Computed values

Calculations on Ti substituting for Ge in chalcopyrite ZnGeP2 [I-42d] (1 in 8) with SG4 yield a substitution energy of -0.14 eV.

With SevenNet-l3i5 (machine-learned potential), we obtain for an As-for-Ge substitution (site 2 of 3) in Ge4 Ta3 Ti3 [C2] (1 in 12) a substitution energy of -0.32 eV.

With PET-OMat-S (machine-learned potential), we obtain for Co substituting for Mn in RbMnI3 [P63/mmc] (1 in 6) a substitution energy of 1.29 eV.

Calculations on a S-for-Se substitution (next to 4 Cu) in Cu4 Se5 Te1 [Pmmn] (1 in 20) with DFT-PBEsol yield a substitution energy of -0.25 eV.

Calculations on an Al-for-B substitution in hafnium diboride [P-3m1] (1 in 36) with SevenNet-0 (machine-learned potential) yield a substitution energy of 3.29 eV.

With r²SCAN+SOC, we obtain for a Sb-for-Ta substitution in La1 O12 Ta4 [Im-3m] (1 in 8) a substitution energy of 5.78 eV.

With PET-MAD-S 1.6 (machine-learned potential), we obtain for a Cl-for-F substitution (site 1 of 4) in Au2 F8 Mg1 [P21/c] (1 in 32) a substitution energy of 1.72 eV.

With AM05, we obtain for an I-for-Te substitution in Pb4 S1 Se2 Te1 [P2/m] (1 in 4) (remark: doubtful: it includes the strain energy of another functional's geometry) a substitution energy of 0.24 eV.

Calculations on S substituting for Se (site 1 of 4) in Ti2NbMoSe8 [P1] (1 in 32) with HSE06+D3(BJ) (remark: doubtful: it includes the strain energy of another functional's geometry) yield a substitution energy of -0.47 eV.

Calculations on an Au-for-Ag substitution in Ag1 Pd1 Y2 [Fm-3m] (1 in 8) with DFT-r2SCAN yield a substitution energy of -1.22 eV.

Calculations on Zn substituting for Al in MnAl12 [Im-3] (1 in 24) with DFT (LDA) (remark: doubtful: it includes the strain energy of another functional's geometry) yield a substitution energy of 0.15 eV.

Calculations on a Sb-for-S substitution in gallium(II) sulfide [R-3m] (1 in 26) with r²SCAN+D3(BJ)-ATM yield a substitution energy of 2.75 eV.